Computed values

Within MACE-MPA-0+D3(BJ) (machine-learned potential), rhombohedral BiSr2SbO6 (space group R3, no. 146) is found to have a cell volume per atom of 15.7 A^3/atom.
Within DFT-HSE06, the (100) surface of MgCu2GeSe4 (space group I-42m) (14.3 Å film) is found to have a mean distance to the closest neighbouring atom of 2.367 Å, a distance between the top and bottom atomic planes of the slab of 14.60 Å and a shortest interatomic distance d_min of 2.248 Å.
Within r²SCAN+SOC, FeCo7 (space group P-6m2) is found to have an average DOS within approximately ±0.4 eV of the Fermi level of 0.815 states/eV per atom, a maximum site-projected spin moment of 2.762 μ_B and a magnitude of the largest atomic orbital magnetic moment of 0.084 μ_B.
Within DFT-PBEsol, hexagonal Zn3PdPt2Zr3 (space group P-62m, no. 189) is found to have a bulk modulus B0 of 153 GPa.
A neutral scandium antisite on the arsenic site (Sc_As) in rhombohedral SnSc2As (space group R-3m, no. 166) (supercell of 28 atoms) was studied in r²SCAN+SOC, where its average DOS within approximately ±0.4 eV of the Fermi level equals 0.662 states/eV per atom.
Copper incorporated on the platinum sublattice (Cu_Pt) (site 2 of 3) in tetragonal AlZn3Pt4Sr2 (space group P-4m2, no. 115) (25% Cu substitution) was studied in DFT-r2SCAN, where its a-axis lattice constant equals 4.303 Å, its c equals 10.45 Å, its doped-site bond distance d_avg, averaged over the 4 nearest neighbours equals 2.512 Å and its relative change in volume per atom equals -0.173 %.
Within r²SCAN0, monoclinic ReLaNa2N4 (space group C2, no. 5) is found to have a lowest photon energy hν with α ≥ 10 μm⁻¹ of 3.958 eV, a reflectance at 589 nm of 16.55 %, a refractive index at 589 nm of 2.372, an imaginary part of the refractive index at 589 nm of 0.000, a refractive index at 193 nm of 2.038 and an imaginary part of the refractive index at 193 nm of 1.102.
The (11-20) surface of ZrTa2WC4 (space group R3m) (4.7 Å film) was studied in DFT-HSE06, where its calculated energy gap equals 0.00 eV.
Within DFT-r2SCAN, a neutral tantalum antisite on the niobium site (Ta_Nb) (site 1 of 3) in monoclinic Nb3TaHf4N8 (space group Pm, no. 6) (supercell of 32 atoms) is found to have an average outward displacement of the defect's nearest neighbors of -0.018 Å and a maximum atomic displacement in the host lattice of 0.023 Å.
Within DFT-r2SCAN, tungsten incorporated on the molybdenum sublattice (W_Mo) in tetragonal MoTa2 (space group P4/nmm, no. 129) (1/8 substitution) is found to have an average DOS within approximately ±0.4 eV of the Fermi level of 0.883 states/eV per atom.
Magnesium incorporated on the manganese sublattice (Mg_Mn) in orthorhombic BiMnO4 (space group Cmmm, no. 65) (1/4 substitution) was studied in OFR2, where its average DOS within approximately ±0.4 eV of the Fermi level equals 0.165 states/eV per atom, its DOS spin polarization near EF equals 24.69 %, its total magnetization of the cell equals 9.701 μ_B and its maximum site-projected spin moment equals 3.422 μ_B.
Within DFT-PBEsol, the (010) surface of YIrSi (space group Pnma) (6.3 Å film) is found to have a work function Φ of 3.97 eV.
FeSeO4 (space group Pmn21) was studied in DFT-r2SCAN (remark: not the ground state), where its maximum site-projected spin moment equals 3.550 μ_B.
Within DFT-HSE06, the (001) face of tetragonal SnIn4Te5 (space group I4/mmm, no. 139) (15.5 Å thick) (remark: doubtful) is found to have a work function Φ of 4.51 eV.
Ga substituting for Sn (site 1 of 4) in Mg3Sn5O8 (space group P4mm) (1 in 10) was studied in rVV10 (remark: doubtful), where its calculated maximum gap around the Fermi energy equals 0.490 eV.
A neutral Ni vacancy (13-fold site) in PtNi3Si2 (space group P4mm) (24-atom cell, from the pure elements) was studied in DFT-HSE06 (remark: doubtful: it includes the strain energy of another functional's geometry), where its E_form equals 1.53 eV.